First-principles data

3R-NbS2 (R3m), nanosheet, 2-layer-thick film by PBE+D3(BJ) -> mean distance to the nearest neighbour 2.467 Å, height between the outermost atoms 9.065 Å, mean spacing of the layers 5.927 Å